DFT results

Calculations on Ti₄GeSiC₂ in P6̄m2 with r²SCAN yield a states at the Fermi level per eV per atom of its element (Ti 3d) of 0.61, a states at the Fermi level per eV per atom of its element (Ge 4s) of 0.010, a states at the Fermi level per eV per atom of its element (Ge 4p) of 0.18, a states at the Fermi level per eV per atom of its element (Si 3p) of 0.17 and a states at the Fermi level per eV per atom of its element (C 2p) of 0.036.
With r²SCAN, we obtain for V₂MoAl in P4/mmm a states at the Fermi level per eV per atom of its element (V 3d) of 1.02, a states at the Fermi level per eV per atom of its element (Mo 4d) of 0.41 and a states at the Fermi level per eV per atom of its element (Al 3p) of 0.085.
With r²SCAN, we obtain for ScHf₄NbSi₄ in P4/m a states at the Fermi level per eV per atom of its element (Sc 3d) of 1.31, a states at the Fermi level per eV per atom of its element (Hf 5d) of 0.77, a states at the Fermi level per eV per atom of its element (Nb 4d) of 0.81 and a states at the Fermi level per eV per atom of its element (Si 3p) of 0.11.
With r²SCAN, we obtain for Pd₄Ag₃ in I4/mmm a states at the Fermi level per eV per atom of its element (Pd 4d) of 0.77 and a states at the Fermi level per eV per atom of its element (Ag 4d) of 0.052.
Calculations on Ag6TeF12 in R-3 with r²SCAN yield a states at the Fermi level per eV per atom of its element (Ag 4d) of 0.80, a states at the Fermi level per eV per atom of its element (Te 5s) of 0.092, a states at the Fermi level per eV per atom of its element (Te 5p) of 0.026 and a states at the Fermi level per eV per atom of its element (F 2p) of 0.18.
Calculations on AuZnSb₂ in Cm with r²SCAN yield a states at the Fermi level per eV per atom of its element (Au 5d) of 0.097, a states at the Fermi level per eV per atom of its element (Zn 3d) of 0.010, a states at the Fermi level per eV per atom of its element (Sb 5s) of 0.036 and a states at the Fermi level per eV per atom of its element (Sb 5p) of 0.50.
With r²SCAN, we obtain for MnNi6Ir2 in P-1 a states at the Fermi level per eV per atom of its element (Mn 3d) of 0.45, a states at the Fermi level per eV per atom of its element (Ni 3d) of 0.99 and a states at the Fermi level per eV per atom of its element (Ir 5d) of 0.94.
Calculations on Pt₅CdSb in P4/mmm with r²SCAN yield a states at the Fermi level per eV per atom of its element (Pt 5d) of 0.36, a states at the Fermi level per eV per atom of its element (Cd 4d) of 0.013, a states at the Fermi level per eV per atom of its element (Sb 5s) of 0.035 and a states at the Fermi level per eV per atom of its element (Sb 5p) of 0.25.
Calculations on Ti₅NiRu₄ in P4/mmm with r²SCAN yield a states at the Fermi level per eV per atom of its element (Ti 3d) of 0.42, a states at the Fermi level per eV per atom of its element (Ni 3d) of 0.29 and a states at the Fermi level per eV per atom of its element (Ru 4d) of 0.12.
Calculations on Ba2Pd4GaSn in P-3m1 with r²SCAN yield a states at the Fermi level per eV per atom of its element (Ba 5d) of 0.45, a states at the Fermi level per eV per atom of its element (Pd 4d) of 0.25, a states at the Fermi level per eV per atom of its element (Ga 4s) of 0.061, a states at the Fermi level per eV per atom of its element (Ga 4p) of 0.62, a states at the Fermi level per eV per atom of its element (Sn 5s) of 0.041 and a states at the Fermi level per eV per atom of its element (Sn 5p) of 0.83.
Calculations on CaYRh₂In₄ in Amm2 with r²SCAN yield a states at the Fermi level per eV per atom of its element (Ca 3d) of 0.27, a states at the Fermi level per eV per atom of its element (Y 4d) of 0.61, a states at the Fermi level per eV per atom of its element (Rh 4d) of 0.42, a states at the Fermi level per eV per atom of its element (In 5s) of 0.053 and a states at the Fermi level per eV per atom of its element (In 5p) of 0.41.
With r²SCAN, we obtain for Ni₃CuAl₄ in P4/mmm a states at the Fermi level per eV per atom of its element (Ni 3d) of 0.40, a states at the Fermi level per eV per atom of its element (Cu 3d) of 0.052 and a states at the Fermi level per eV per atom of its element (Al 3p) of 0.21.
With r²SCAN, we obtain for Pd₁₃Si₂ in P1̄ a states at the Fermi level per eV per atom of its element (Pd 4d) of 0.50 and a states at the Fermi level per eV per atom of its element (Si 3p) of 0.20.
With r2SCAN+rVV10, we obtain for Gd₂Ti₂O₅Te₂ in I4/mmm a states at the Fermi level per eV per atom of its element (Gd 5d) of 0.086, a states at the Fermi level per eV per atom of its element (Gd 4f) of 0.016, a states at the Fermi level per eV per atom of its element (Ti 3d) of 0.37, a states at the Fermi level per eV per atom of its element (O 2p) of 0.011, a states at the Fermi level per eV per atom of its element (Te 5s) of 0.001 and a states at the Fermi level per eV per atom of its element (Te 5p) of 0.37.
Calculations on Pd₂PtGa in P4/mmm with r²SCAN yield a states at the Fermi level per eV per atom of its element (Pd 4d) of 0.98, a states at the Fermi level per eV per atom of its element (Pt 5d) of 0.95, a states at the Fermi level per eV per atom of its element (Ga 4s) of 0.22 and a states at the Fermi level per eV per atom of its element (Ga 4p) of 0.14.
Calculations on AgZr2Se4 in Fd-3m with r2SCAN+rVV10 yield a states at the Fermi level per eV per atom of its element (Ag 4d) of 0.024, a states at the Fermi level per eV per atom of its element (Zr 4d) of 1.59 and a states at the Fermi level per eV per atom of its element (Se 4p) of 0.11.